Q: What does HSE06 + transition-state theory with a kT/h prefactor give for a Si dangling bond (backed by two Si and one Ge, a centre of the Pb family) near the interface of SiO2 on Si0.75Ge0.25(001) strained to Si (0.9 Å into the Si0.75Ge0.25 from interface 1, total charge -1, reaction: Si-H + H in a bond of the channel → bare Si + H2) (remark: one path at one site in one model; the bonds that change differ from those named; the products have a lower arrangement; this method missed its lab check)?
A: The log10 of the backward rate constant in s⁻¹, including ZPE correction, at 125 °C is 4.0 and the log10 of the backward rate constant in s⁻¹, including ZPE correction, at 400 °C is 7.9.

Q: What does HISS + transition-state theory with a kT/h prefactor give for a twofold-coordinated N with a dangling bond (bonded to two Si) near the Si₄O₅N₂/Si(001) interface (4.6 Å into the amorphous Si4O5N2 from interface 2, total charge 0, reaction: N• + H2 → N-H + H) (remark: one path at one site in one model; not checked against measurements)?
A: The log10 of the backward rate constant in s⁻¹, including ZPE correction, at 125 °C is 1.8 and the log10 of the backward rate constant in s⁻¹, including ZPE correction, at 400 °C is 6.6.

Q: What does RPBE + transition-state theory with a kT/h prefactor give for a Ge dangling bond (backed by two O and one Ge) near the interface of GeO2 on Ge(001) (model 2) (1.1 Å into the amorphous GeO2 from interface 1, total charge 0, reaction: Ge• + HF → Ge-F + H) (remark: one path at one site in one model; a route with other bond changes is lower; an end point may not be fully relaxed; more than one step, with one saddle converged; not checked against measurements)?
A: The log10 of the backward rate constant in s⁻¹, including ZPE correction, at 125 °C is 6.9 and the log10 of the backward rate constant in s⁻¹, including ZPE correction, at 400 °C is 9.6.

Q: What does r2SCAN + transition-state theory with a kT/h prefactor give for an N vacancy near the interface of a Si₃N₄ layer on the polar faces of Al₀.₂₅Ga₀.₇₅N (1.4 Å into the Al0.25Ga0.75N from interface 1, the metal face, (0001), of Al0.25Ga0.75N against Si3N4, total charge +2, reaction: H in the N vacancy → the vacancy + H on a nearby anion) (remark: one path at one site in one model; the products have a lower arrangement; not checked against measurements)?
A: The log10 of the backward rate constant in s⁻¹, including ZPE correction, at 125 °C is 0.7 and the log10 of the backward rate constant in s⁻¹, including ZPE correction, at 400 °C is 5.9.

Q: What does HISS + transition-state theory with a kT/h prefactor give for an O vacancy near the interface of amorphous Al2O3 on bixbyite In2O3(001) (0.0 Å into the bixbyite In2O3 from interface 1, total charge +1, reaction: H in the O vacancy → the vacancy + H on a nearby anion) (remark: one path at one site in one model; the products have a lower arrangement; not checked against measurements)?
A: The log10 of the backward rate constant in s⁻¹, including ZPE correction, at 125 °C is -1.7 and the log10 of the backward rate constant in s⁻¹, including ZPE correction, at 400 °C is 4.5.

Q: What does HISS + transition-state theory with a kT/h prefactor give for a Si dangling bond bonded to two O atoms and one Si atom near the interface between SiO₂ and Si(111) (1.4 Å into the amorphous SiO2 from interface 1, total charge +1, reaction: Si-H + H on an anion → bare Si + H2) (remark: one path at one site in one model; the same calculation in HSE06 missed its lab check)?
A: The log10 of the backward rate constant in s⁻¹, including ZPE correction, at 125 °C is 5.3 and the log10 of the backward rate constant in s⁻¹, including ZPE correction, at 400 °C is 8.6.

Task: estimate the LC-ωPBE + transition-state theory with a kT/h prefactor result for the dangling orbital on indium coordinated by two As and one O in the vicinity of the interface that HfO₂ forms with the In-terminated (001) surface of InAs (0.3 Å into the InAs from interface 1, the upper cation-terminated (001) face of InAs against HfO2, total charge 0, reaction: In• + HF → In-F + H) (remark: one path at one site in one model; the released atom ends up bonded, not free; not checked against measurements).
Answer: log10 of the backward rate constant in s⁻¹, including ZPE correction, at 125 °C 1.5 and log10 of the backward rate constant in s⁻¹, including ZPE correction, at 400 °C 6.4

Task: estimate the LC-ωPBE + transition-state theory with a kT/h prefactor result for an undercoordinated Si atom with three Si neighbours near the interface of a HfO₂/SiO₂ stack on Si(001) (0.6 Å into the Si from interface 4, the lower (001) face of Si against SiO2, total charge 0, reaction: Si• + NH3 → Si-NH2 + H) (remark: one path at one site in one model; the bonds that change differ from those named; the released atom ends up bonded, not free; the products have a lower arrangement; not checked against measurements).
Answer: log10 of the backward rate constant in s⁻¹, including ZPE correction, at 125 °C 6.1 and log10 of the backward rate constant in s⁻¹, including ZPE correction, at 400 °C 9.1

Q: What does r2SCAN + transition-state theory with a kT/h prefactor give for a regular O atom near the interface of amorphous HfO2 on amorphous InGa3Zn2O8 (4.0 Å into the amorphous InGa3Zn2O8 from interface 2, total charge +1, reaction: O-H → H on another O, sought towards the channel's middle) (remark: one path at one site in one model; may include a change elsewhere in the stack; the products have a lower arrangement; not checked against measurements)?
A: The log10 of the backward rate constant in s⁻¹, including ZPE correction, at 125 °C is 10.0 and the log10 of the backward rate constant in s⁻¹, including ZPE correction, at 400 °C is 11.4.

Task: estimate the r2SCAN+rVV10 + transition-state theory with a kT/h prefactor result for V_O defect in the interface region of a-HfO₂ on a-In₃GaZn₂O₈ (2.9 Å into the amorphous In3GaZn2O8 from interface 1, total charge 0, reaction: the O vacancy + H2 → 2 H on its cations) (remark: one path at one site in one model; not checked against measurements).
Answer: log10 of the backward rate constant in s⁻¹, including ZPE correction, at 125 °C -0.6 and log10 of the backward rate constant in s⁻¹, including ZPE correction, at 400 °C 5.2

Task: estimate the HISS + transition-state theory with a kT/h prefactor result for Ge dangling-bond defect of the Ge_2O≡Ge type near the interface of Al₂O₃ on Ge(001) (0.3 Å into the Ge from interface 2, the lower (001) face of Ge against Al2O3, total charge 0, reaction: Ge• + H2 → Ge-H + H) (remark: one path at one site in one model; the released atom ends up bonded, not free; an end point may not be fully relaxed; more than one step, with one saddle converged; not checked against measurements).
Answer: log10 of the backward rate constant in s⁻¹, including ZPE correction, at 125 °C 2.8 and log10 of the backward rate constant in s⁻¹, including ZPE correction, at 400 °C 7.2

Task: estimate the HISS + transition-state theory with a kT/h prefactor result for an O vacancy near the interface of amorphous HfO2 on amorphous InGaZnO4 (1.0 Å into the amorphous InGaZnO4 from interface 1, total charge +1, reaction: H in the O vacancy → the vacancy + H on a nearby anion) (remark: one path at one site in one model; may include a change elsewhere in the stack; the products have a lower arrangement; not checked against measurements).
Answer: log10 of the backward rate constant in s⁻¹, including ZPE correction, at 125 °C 2.2 and log10 of the backward rate constant in s⁻¹, including ZPE correction, at 400 °C 6.8

Task: estimate the r2SCAN + transition-state theory with a kT/h prefactor result for an O vacancy near the interface of amorphous SiO2 on amorphous InGaZnO4 (model 2) (6.6 Å into the amorphous InGaZnO4 from interface 1, total charge +1, reaction: H in the O vacancy → the vacancy + H on a nearby anion) (remark: one path at one site in one model; the products have a lower arrangement; not checked against measurements).
Answer: log10 of the backward rate constant in s⁻¹, including ZPE correction, at 125 °C 2.1 and log10 of the backward rate constant in s⁻¹, including ZPE correction, at 400 °C 6.8

Task: estimate the r2SCAN + transition-state theory with a kT/h prefactor result for a Ge dangling bond (backed by two Si and one Ge) near the interface of SiO2 on relaxed Si0.5Ge0.5(001) (0.9 Å into the Si0.5Ge0.5 from interface 1, total charge +1, reaction: Ge-H + H on an anion → bare Ge + H2) (remark: one path at one site in one model; the same calculation in HSE06 missed its lab check).
Answer: log10 of the backward rate constant in s⁻¹, including ZPE correction, at 125 °C 6.3 and log10 of the backward rate constant in s⁻¹, including ZPE correction, at 400 °C 9.2

Q: What does HISS + transition-state theory with a kT/h prefactor give for a Si dangling bond with two C back-bonds and one N back-bond near the nitridated SiO2/4H-SiC(11-20) interface (0.6 Å into the 4H-SiC from interface 2, total charge +1, reaction: Si-H + H on an anion → bare Si + H2) (remark: one path at one site in one model; the same calculation in HSE06 missed its lab check)?
A: The log10 of the backward rate constant in s⁻¹, including ZPE correction, at 125 °C is 7.4 and the log10 of the backward rate constant in s⁻¹, including ZPE correction, at 400 °C is 9.9.

Task: estimate the r2SCAN+rVV10 + transition-state theory with a kT/h prefactor result for a Si dangling bond (back-bonded to two Ge and one O) near the HfO₂/SiO₂/Si₀.₇₅Ge₀.₂₅(001) interface with Si₀.₇₅Ge₀.₂₅ strained to Si (0.4 Å into the Si0.75Ge0.25 from interface 4, the lower (001) face of Si0.75Ge0.25 against SiO2, total charge 0, reaction: Si-H + NH3 → Si-NH2 + H2) (remark: one path at one site in one model; the products have a lower arrangement; not checked against measurements).
Answer: log10 of the backward rate constant in s⁻¹, including ZPE correction, at 125 °C -4.8 and log10 of the backward rate constant in s⁻¹, including ZPE correction, at 400 °C 2.7

Task: estimate the HISS + transition-state theory with a kT/h prefactor result for regular Si-O bond near the a-ZrO₂/a-SiO₂ interface (1.4 Å into the amorphous SiO2 from interface 1, total charge 0, reaction: Si-O + H2 → Si-H + H-O) (remark: one path at one site in one model; the products have a lower arrangement; not checked against measurements).
Answer: log10 of the backward rate constant in s⁻¹, including ZPE correction, at 125 °C 0.1 and log10 of the backward rate constant in s⁻¹, including ZPE correction, at 400 °C 5.6

Task: estimate the RPBE + transition-state theory with a kT/h prefactor result for an O vacancy in the interfacial region of orthorhombic Hf₀.₅Zr₀.₅O₂(100) on amorphous SiO₂ (1.8 Å into the amorphous SiO2 from interface 1, total charge 0, reaction: Si-Si + H2 → Si-H + H-Si) (remark: one path at one site in one model; the products have a lower arrangement; not checked against measurements).
Answer: log10 of the backward rate constant in s⁻¹, including ZPE correction, at 125 °C -8.7 and log10 of the backward rate constant in s⁻¹, including ZPE correction, at 400 °C 0.4

Q: What does r2SCAN+rVV10 + transition-state theory with a kT/h prefactor give for V_O defect in the interface region of a-Al₂O₃ on a-In₃GaZn₂O₈ (6.7 Å into the amorphous In3GaZn2O8 from interface 2, total charge 0, reaction: the O vacancy + H2 → 2 H on its cations) (remark: one path at one site in one model; an end point may not be fully relaxed; more than one step, with one saddle converged; not checked against measurements)?
A: The log10 of the backward rate constant in s⁻¹, including ZPE correction, at 125 °C is 4.5 and the log10 of the backward rate constant in s⁻¹, including ZPE correction, at 400 °C is 8.2.

Q: What does HSE06 + transition-state theory with a kT/h prefactor give for regular O atom near the a-Al₂O₃/a-InGaZnO₄ interface (1.6 Å into the amorphous InGaZnO4 from interface 2, total charge +1, reaction: O-H → H on another O, sought towards the channel's middle) (remark: one path at one site in one model; an end point may not be fully relaxed; may include a change elsewhere in the stack; the products have a lower arrangement; not checked against measurements)?
A: The log10 of the backward rate constant in s⁻¹, including ZPE correction, at 125 °C is 8.5 and the log10 of the backward rate constant in s⁻¹, including ZPE correction, at 400 °C is 10.5.

Task: estimate the HSE06 + transition-state theory with a kT/h prefactor result for an As_2O≡Ga• centre near the interface of Al₂O₃ on Ga-terminated GaAs(001) (0.8 Å into the GaAs from interface 1, the upper cation-terminated (001) face of GaAs against Al2O3, total charge +1, reaction: Ga-H → bare Ga + H in a nearby bond) (remark: one path at one site in one model; the bonds that change differ from those named; the products have a lower arrangement; not checked against measurements).
Answer: log10 of the backward rate constant in s⁻¹, including ZPE correction, at 125 °C 10.5 and log10 of the backward rate constant in s⁻¹, including ZPE correction, at 400 °C 11.7

Q: What does HSE06 + transition-state theory with a kT/h prefactor give for a Ga dangling bond back-bonded to three N atoms near the interface of SiO₂ on the polar faces of Al₀.₂₅Ga₀.₇₅N (0.6 Å into the Al0.25Ga0.75N from interface 1, the metal face, (0001), of Al0.25Ga0.75N against SiO2, total charge 0, reaction: Ga• + HCl → Ga-Cl + H) (remark: one path at one site in one model; the released atom ends up bonded, not free; an end point may not be fully relaxed; may include a change elsewhere in the stack; more than one step, with one saddle converged; not checked against measurements)?
A: The log10 of the backward rate constant in s⁻¹, including ZPE correction, at 125 °C is 2.9 and the log10 of the backward rate constant in s⁻¹, including ZPE correction, at 400 °C is 7.2.

Q: What does HISS + transition-state theory with a kT/h prefactor give for AsGaIn≡As• near Al₂O₃ on As-terminated In₀.₅Ga₀.₅As(001) (1.4 Å into the In0.5Ga0.5As from interface 2, the lower As-terminated (001) face of In0.5Ga0.5As against Al2O3, total charge 0, reaction: As-H → bare As + H in a nearby bond) (remark: one path at one site in one model; the bonds that change differ from those named; not checked against measurements)?
A: The log10 of the backward rate constant in s⁻¹, including ZPE correction, at 125 °C is -7.3 and the log10 of the backward rate constant in s⁻¹, including ZPE correction, at 400 °C is 1.2.

Task: estimate the HSE06 + transition-state theory with a kT/h prefactor result for a Si dangling bond (backed by two O and one Ge) near the interface of SiO2 on Ge(001) (1.1 Å into the amorphous SiO2 from interface 2, total charge +1, reaction: Si-H + H on an anion → bare Si + H2) (remark: one path at one site in one model; the bonds that change differ from those named; this method missed its lab check).
Answer: log10 of the backward rate constant in s⁻¹, including ZPE correction, at 125 °C -3.1 and log10 of the backward rate constant in s⁻¹, including ZPE correction, at 400 °C 3.7